Q: What does rev-vdW-DF2 give for the elementary step CCHC* + * → CHC* + C* on Ru(0001) (remark: not checked against measurements)?
A: The ΔE_rxn (species adsorbed separately) is -0.33 eV.